{"formula": "Ta3NbW2Mo2", "sg": "No. 25", "xc": "vdW-DF-cx", "density of states within about 0.2 eV of the Fermi energy [states/eV per atom]": 0.679}
{"formula": "Mg3In2O6", "sg": "No. 160", "xc": "SevenNet-l3i5 (machine-learned potential)", "remark": "without LO-TO splitting", "top zone-centre optical mode [cm⁻¹]": 638}